PBE0@PBE run on AlAs₅Ga₇P₃ in Cm, +1.6% (001) biaxial strain, out-of-plane dimension fixed finished: calculated direct band gap = 2.155 eV
EAM (force field) run on Co₂FeNi in P4mm finished: C44 = 106.3 GPa, Hill-averaged Poisson ratio = 0.339, polycrystalline longitudinal sound velocity = 5.256 km s⁻¹, S-wave velocity of the polycrystalline material = 2.597 km s⁻¹, Debye temperature (elastic) = 388.1 K